{"formula": "silicon vacancy close to the interface between a SiO2 overlayer and 4H-SiC(1-100)", "case": "in 4H-SiC, 5.5 Å from interface 1, site coordinated by 4 C", "xc": "TASK", "remark": "one site in one model; one charge is only metastable; the same calculation in HSE06 missed its lab check", "transition level above valence band of 4H-SiC (-3/-4) [eV]": 3.02}